{"formula": "amorphous InGaZnO4 of low density (5.24 g/cm³)", "case": "In atom (bonded to 5 O; 3.99 Å from the defect) at an O vacancy holding two H (charge +2; as one H on metal and a hydroxyl; the missing O was bonded to 2 In and 2 Zn; nearest metals Zn at 1.9 Å, Zn at 2.0 Å, In at 2.3 Å, In at 2.7 Å and Ga at 3.5 Å)", "xc": "LAK on r²SCAN geometries", "remark": "such values missed their lab check, which had only other elements; a learned potential made the glass", "¹¹⁵In NQCC (C_Q) [MHz]": 276}